DFT results

formula; symmetry; case; functional; distance from the Rh atom to its nearest neighbour, O (charge +5) [Å]; displacement of the Rh atom from the lattice site (charge +5) [Å]; distance from the Rh atom to its nearest neighbour, O (charge +3) [Å]; displacement of the Rh atom from the lattice site (charge +3) [Å]; distance from the Rh atom to its nearest neighbour, O (charge +2) [Å]; displacement of the Rh atom from the lattice site (charge +2) [Å]
ferroelectric LiTaO3; R3c; Rh on Li's site; DD-RSH-CAM; 1.90; 0.33; 1.94; 0.30; 2.00; 0.33